RPBE//r2SCAN+rVV10 gives the reaction N-H* + SiMe3(NMe2) → N-SiMe3* + HNMe2 (first ligand exchange) on Si(100) (2×1) dimer surface, one NH2 and one H per dimer, NH2 on the same-side atom of successive dimers (1.18 nm² simulation cell) (remark: not checked against measurements) an adsorption energy before reaction (negative if bound) of 0.18 eV, a reaction energy (from the separated reactants to the separated products) of 0.16 eV, a reaction energy (from the separated reactants to the adsorbed products, before desorption) of 0.32 eV and a desorption energy of the gaseous product of -0.16 eV.

rev-vdW-DF2//r2SCAN+rVV10 predicts that the reaction O-SiMe2(NMe2)* + H2O → O-SiMe2(OH)* + HNMe2 (co-reactant's ligand exchange; following O-H* + SiMe2(NMe2)2 → O-SiMe2(NMe2)* + HNMe2; the grafted Si is bonded to one O of the surface) on α-cristobalite SiO2(101) surface with a single-silanol density of 4.9 nm⁻² (1.63 nm² simulation cell) (remark: not checked against measurements) has an adsorption energy before reaction (negative if bound) of -0.69 eV, a reaction energy (from the separated reactants to the separated products) of -0.11 eV, a reaction energy (from the separated reactants to the separated products, at the best site found) of -0.39 eV, a reaction energy (from the separated reactants to the adsorbed products, before desorption) of -0.34 eV and a desorption energy of the gaseous product of 0.23 eV.